Q: What does rev-vdW-DF2 give for CdSnSeTe [P63mc]?
A: The mean electron mass is 0.17 electron masses.

Task: estimate the HSE12s result for tetragonal Mn2GeSe4 [I-42m, #121] (-2.4% strain along [001], no Poisson relaxation).
Answer: mean electron mass 0.55 electron masses